At the r2SCAN+rVV10 level, Na6ZnBr8 (Fm-3m) shows a crystal density of 3.51 g/cc, a ΔE vs. competing phases of 21 meV per atom and a cohesive energy of 2.98 eV per atom. According to r2SCAN+rVV10, Fd-3m TiW(110) [bcc (110)] on F-43m ZnTe(110) (remark: this method failed a lab check: work of separation) has an ideal work of separation (W_sep) of 2.18 J m-2. At the r2SCAN+rVV10 with HSE06 band edges level, a Bi2OS2(001)/PbSe(100) junction shows a valence band step from PbSe to Bi2OS2 of -0.900 eV and a conduction band step from PbSe to Bi2OS2 of -0.271 eV. According to a dielectric-dependent hybrid with spin–orbit coupling, the β-AlxIn1−xGaO3 (x = 0.5)/β-Al0.25In0.25Ga1.5O3 heterojunction, coherently strained to (001)-oriented β-Ga2O3 has a conduction band step from β-Al0.5In0.5GaO3 to β-Al0.25In0.25Ga1.5O3 of 0.0290 eV, a theoretical Eg(β-Al0.5In0.5GaO3) of 4.81 eV and a theoretical Eg(β-Al0.25In0.25Ga1.5O3) of 5.04 eV.